Calculated properties

1. FeScInS4 (Imma): PBEsol (remark: doubtful: it includes the strain energy of another functional's geometry) formation energy referenced to the Fd-3m phases of FeIn2S4 and FeSc2S4 19.31 meV/atom